CuAl2 (I4/mcm), free-standing 0.8 nm thick (100) film, 8 atomic layers, both faces Al-terminated and cut 1.09 Å above the next Al layer, with 3.5 N atoms/nm² adsorbed in an ordered layer on the top face, 300 K, current along [001], by projection on atomic spheres by r2SCAN (remark: partly reconstructed from the ideal cut) => fraction of the ballistic conductance carried by layer 6 from the top (Cu) 24.6 %, fraction of the ballistic conductance carried by layer 7 from the top (Al) 11.4 %, fraction of the ballistic conductance carried by layer 8 from the top (Al) 8.8 %